La3Pd4Ge4 (space group #71) by r²SCAN -> r2SCAN square-wire resistivity ρ (w = 8 nm, T = 300 K, any SOC correction included) 73.4 micro-ohm cm, Drude relaxation time at 300 K (r2SCAN, with any spin-orbit correction) 5.0 fs, phonon contribution to the resistivity at 77 K from Ziman's formula with the r2SCAN functional and any spin-orbit coupling (SOC) correction 17.40 micro-ohm cm, plasma frequency ωp (r²SCAN, with any spin-orbit correction) 3.42 eV, (1/ρ)(dρ/dT) of the phonon-limited resistivity at 300 K in r2SCAN with any SOC correction 0.345 % per K, ratio of the resistivity along the least conductive direction to that along the most conductive 2.11
BaLa3Se4 (space group #194) by r2SCAN+rVV10 -> density 6.07 g cm⁻³, E_hull (compound itself excluded from the hull) 25 meV per atom, E_coh 5.48 eV atom⁻¹, electronic density of states at the Fermi level N(EF) 0.54 per eV per atom
CaMn4Al8 (space group #139) by r2SCAN+DMFT at 600 K with a fixed double counting, paramagnetic, with an assumed rate for phonons -> electrical resistivity at 600 K from dynamical mean-field theory 115 micro-ohm cm
Zn4OSe3 (space group #215) by a fit to the RPA's screening (on r2SCAN's bands) -> range-separation parameter of the model dielectric function 1.25 Å⁻¹
Ba3Ir2O9 (space group R-3c) by Boltzmann equation in r2SCAN -> off-diagonal fraction κOD/κL at 300 K (BTE, r2SCAN) 11.27 %, r2SCAN BTE mode-averaged phonon linewidth normalized by frequency at 300 K 1.95 %
BaSn5 (space group #191) by PBEsol -> logarithmic average phonon frequency ω_log 6.9 meV, clean-limit London penetration depth 41 nm, coherence length ξ of the defect-free superconductor 239 nm, superconducting gap variation over the Fermi surface 40 %, λ⟨ω²⟩ 62 meV²
Hf2N2S (space group #71) by r2SCAN+rVV10 -> phonon thermal conductivity κph in the direction where it is highest, from the Boltzmann equation with r2SCAN at 300 K 19.46 W/mK
RbLi2BO3 (space group #62) by r2SCAN+rVV10 -> shear elastic modulus 28 GPa, elastic modulus 72 GPa
double perovskite NiMnSc2O6, gap: G0W0, wavelength: 413, thickness: 200 by r2SCAN+U with independent particles and G0W0's gap, where absorption reaches 1 per μm (remark: by direct transitions alone, 0.16 eV above the indirect gap) -> threshold energy hν for an absorption coefficient of 1 per micron 2.99 eV
CuHg2AlSe4 (space group #82) by HSE06 -> calculated min. direct gap 0.88 eV
C14 TaMn2 by r²SCAN -> shear elastic modulus 115 GPa, elastic modulus 261 GPa
Ag2HgGeSe4 (space group #121) by r2SCAN+rVV10 -> net magnetic moment μ 0.0 μ_B/atom
LaAu3Si2 (space group #12) by r2SCAN, from the optical spectrum -> ωp,intra 3.62 eV
monoclinic Cr3Se4 by r²SCAN -> net magnetic moment μ 1.4 μ_B/atom
Cu2ZnGeTeS3 (space group #8) by Boltzmann equation in r2SCAN+rVV10 -> off-diagonal fraction κOD/κL at 300 K (BTE, r2SCAN) 1.57 %, ratio of κL in the most conductive direction to that in the least conductive at 300 K (Boltzmann transport, r²SCAN) 1.30, smallest principal value of the lattice thermal conductivity tensor at 300 K from the Boltzmann transport equation with r²SCAN 6.10 W/mK, r2SCAN BTE mode-averaged phonon linewidth normalized by frequency at 300 K 2.32 %, direction-averaged lattice contribution to the thermal conductivity at 300 K from Boltzmann transport theory at the r2SCAN level 6.85 W/mK
NaLiSe (space group #62) by HSE06 -> calculated min. direct gap 3.55 eV
HgZn3Te4 (space group I-42m), (103) surface by r²SCAN -> surface energy per unit area 0.4 J m⁻²
Cu2In2SeS3 (space group #5) by r²SCAN -> volume 22 Å³/atom
Sr2CuMnO3S (space group #129), (102) slab by r²SCAN -> workfunction 3.4 eV
antiperovskite Sc3InN (space group #221), (110) slab by r²SCAN -> surface energy per unit area 1.9 J m⁻²
rhombohedral K2Sn2O3 by r²SCAN -> compression modulus 33 GPa
aluminum monosulfide (space group #160) by rev-vdW-DF2 -> calculated energy gap 1.4 eV
Ag2HgGeSe2S2 (space group #5) by r2SCAN+rVV10 -> density 6.15 g cm⁻³, E_hull (compound itself excluded from the hull) 21 meV per atom, E_coh 3.09 eV atom⁻¹
Ag2GeTeSe2 (space group Cmc21) by HSE06+D3 (remark: with a line 86% as strong at 264 cm⁻¹) -> frequency ω of the mode with the highest IR intensity at the HSE06 level 309 cm^-1